Computed values

Formula & Case & Method & Remark & ¹⁴N nuclear quadrupole coupling constant [MHz] & Site spin magnetisation (Voronoi-cell integration) [electrons] \\
\hline
β-trisilicon tetranitride & As substituting for Si (As_Si), charge -2, spin 1/2, about C1 symmetry, nucleus: N with 3 Si at 1.72 to 1.75 Å, 3.06 Å from the atom with the most spin & r²SCAN on HSE06 geometries & this charge is never the stable one & -2.39 & 0.049 \\